DFT results

an independent-particle absorption spectrum (r2SCAN, shifted to HSE06's gap) gives Na5VO4(SO4) (P21, no. 4) (gap: HSE06, wavelength: 589, thickness: 500) a calculated optical absorption edge minus bandgap of 0.00 eV, an index of refraction at 589 nm of 1.60 and a birefringence (λ = 589 nm) of 0.010.
an independent-particle absorption spectrum (r2SCAN, shifted to HSE06's gap) predicts that GeMo2Si3N8 (P3m1, no. 156) (gap: HSE06, wavelength: 589, thickness: 500) has a calculated optical absorption edge minus bandgap of 0.67 eV, a polarization-dependent absorption edge shift of 0.71 eV, an abs. coeff. (589 nm) of 0.00 per μm, a photovoltaic efficiency limit for an absorber thickness of 500 nm of 9.7 %, an index of refraction at 589 nm of 3.02 and a birefringence (λ = 589 nm) of 0.772.
an independent-particle absorption spectrum (r2SCAN, shifted to HSE06's gap) gives chalcopyrite zinc silicon phosphide (gap: HSE06, wavelength: 589, thickness: 500) a calculated optical absorption edge minus bandgap of 0.85 eV, an index of refraction at 589 nm of 3.30 and a birefringence (λ = 589 nm) of 0.024. Experimentally, it has a refractive index of 3.06 (at 900 nm, in the basal plane, 300 K) and a size of the birefringence of 0.007 (at 2066 nm, 300 K).
an independent-particle absorption spectrum (r2SCAN+D4, shifted to HSE06's gap) predicts that (POCl3)(Cl2) (Pc, no. 7) (gap: HSE06, wavelength: 589, thickness: 500) has a calculated optical absorption edge minus bandgap of 0.04 eV, a polarization-dependent absorption edge shift of 0.04 eV, an abs. coeff. (589 nm) of 0.00 per μm, a photovoltaic efficiency limit for an absorber thickness of 500 nm of 0.0 %, an index of refraction at 589 nm of 1.68 and a birefringence (λ = 589 nm) of 0.162.
an independent-particle absorption spectrum (r2SCAN, shifted to HSE06's gap) predicts that Ba2LuNbO6 (C2/m, no. 12) (gap: HSE06, wavelength: 589, thickness: 500) has a calculated optical absorption edge minus bandgap of 0.00 eV, a polarization-dependent absorption edge shift of 0.00 eV, an abs. coeff. (589 nm) of 0.00 per μm, a photovoltaic efficiency limit for an absorber thickness of 500 nm of 0.0 %, an index of refraction at 589 nm of 2.12 and a birefringence (λ = 589 nm) of 0.001.
an independent-particle absorption spectrum (r2SCAN, shifted to HSE06's gap) predicts that LaCu2BS4 (I-42m, no. 121) (gap: HSE06, wavelength: 589, thickness: 500) has a calculated optical absorption edge minus bandgap of 0.88 eV, a polarization-dependent absorption edge shift of 0.06 eV, an abs. coeff. (589 nm) of 0.22 per μm and a photovoltaic efficiency limit for an absorber thickness of 500 nm of 11.0 %.
an independent-particle absorption spectrum (r2SCAN, shifted to HSE06's gap) predicts that scheelite-type LiBiF4 (gap: HSE06, wavelength: 589, thickness: 500) has a calculated optical absorption edge minus bandgap of 0.26 eV, a polarization-dependent absorption edge shift of 0.09 eV, an abs. coeff. (589 nm) of 0.00 per μm, a photovoltaic efficiency limit for an absorber thickness of 500 nm of 0.0 %, an index of refraction at 589 nm of 1.71 and a birefringence (λ = 589 nm) of 0.021.
an independent-particle absorption spectrum (r2SCAN+D4, shifted to HSE06's gap) gives LaTeI (P21/c, no. 14) (gap: HSE06, wavelength: 589, thickness: 500) a calculated optical absorption edge minus bandgap of 0.08 eV, a polarization-dependent absorption edge shift of 0.47 eV, an abs. coeff. (589 nm) of 0.00 per μm, a photovoltaic efficiency limit for an absorber thickness of 500 nm of 15.1 %, an index of refraction at 589 nm of 2.85 and a birefringence (λ = 589 nm) of 0.378.